Simulation summary

Compound  System  Theory  Remark  Bond dissociation energy (BDE) at 0 K [eV]
gas-phase dissociation SeCl(NEt2) → SeCl + NEt2  -  CCSD(T)//ωB97X-D3(BJ)  not checked against measurements  2.39
gas-phase dissociation Y(iPr)Cl2 → YCl2 + iPr  -  r2SCAN-D4//ωB97X-D3(BJ)  not checked against measurements  2.44
the gas-phase dissociation NbCl5(NCMe) → NbCl4(NCMe) + Cl  NCMe: acetonitrile  ωB97M-V//ωB97X-D3(BJ)  not checked against measurements  2.69
gas-phase dissociation SbH2(OtBu) → SbH2 + OtBu  -  B2GP-PLYP-D3(BJ)//ωB97X-D3(BJ)  not checked against measurements  2.79
gas-phase dissociation SiCl3(iPr-amd) → SiCl3 + iPr-amd  iPr-amd: N,N'-diisopropylacetamidinato  PBE0-D3(BJ)//ωB97X-D3(BJ)  not checked against measurements  4.14
gas-phase dissociation Ga(MeCp)Me → GaMe + MeCp  -  CCSD(T)//ωB97X-D3(BJ)  not checked against measurements  1.20
gas-phase dissociation S(NMe2)2 → S(NMe2) + NMe2  -  ωB97M-V//ωB97X-D3(BJ)  not checked against measurements  2.07
gas-phase dissociation SbCl3(OMe2) → SbCl2(OMe2) + Cl  -  CCSD(T)//ωB97X-D3(BJ)  not checked against measurements  3.42